First-principles data

Calculations on Sc3Ag2Ga4 (space group C2/m) with r2SCAN meta-GGA yield an electrons per atom (filled shells, Sc 3d) of 1.8, a band centre from the Fermi level (filled shells, Sc 3d) of -2.00 eV, an electrons per atom (filled shells, Ag 4d) of 9.7, a band centre from the Fermi level (filled shells, Ag 4d) of -5.63 eV, an electrons per atom (filled shells, Ga 4s) of 1.1 and a band centre from the Fermi level (filled shells, Ga 4s) of -7.01 eV.